First-principles data

Calculations on the gas-phase reaction Ti(MeCp)I3 → Ti(MeCp)I2 + I with CCSD(T)//PBE0-D3(BJ) yield a bond dissociation enthalpy at 298 K of 232.1 kJ/mol. Calculations on the reaction Zr(CH3)* + F* + Al(CH3)3(g) → Zr(CH3)2* + AlF(CH3)2(g) at a top Zr atom (originally bonded to 6 F) on (100) surface of β-ZrF$_{4}$ (A = 1.54 nm² per surface cell) with r2SCAN+rVV10 (remark: not checked against measurements) yield a reaction energy of the ligand's uptake of 0.45 eV. With HSE06, we obtain for a Si atom (bonded to 3 Si at 2.33 to 2.38 Å; 0.0 Å from the defect's centre; 0.7 Å into the Si from the Si/SiO2 interface at the channel's lower face) at a Si dangling bond (backed by three Si) (charge 0; spin moment 1 μB; 0.7 Å into the Si from the Si/SiO2 interface at the channel's lower face) in a stack of Al2O3/SiO2 on Si(001) (remark: one small model of the interface) an intrinsic-atomic-orbital (IAO) charge of Si (ground state) of -0.04 e. Calculations on the etch step (*O)3SiF + COF2(g) → (*O)2SiF2 + *OCOF (COF2 breaking the Si-O back bond) on (101)-oriented α-cristobalite SiO$_{2}$ with 4.9 single surface silanol groups per square nanometer (1.63 nm² slab model) with transition-state theory on r2SCAN+rVV10 (remark: this method missed its lab check on barriers) yield a log10 of the rate of crossing the barrier in s⁻¹ (from the gas at 1 Torr, per free site, 25 °C) of -23.8, a log10 of the rate of crossing the barrier in s⁻¹ (from the gas at 1 Torr, per free site, 250 °C) of -13.3, a log10 of the rate of crossing the barrier in s⁻¹ (from the gas at 1 Torr, per free site, 600 °C) of -7.5, a log10 of the rate constant of crossing the barrier in s⁻¹ (from the adsorbed state, 25 °C) of -20.2, a log10 of the rate constant of crossing the barrier in s⁻¹ (from the adsorbed state, 250 °C) of -6.7 and a log10 of the rate constant of crossing the barrier in s⁻¹ (from the adsorbed state, 600 °C) of 0.6.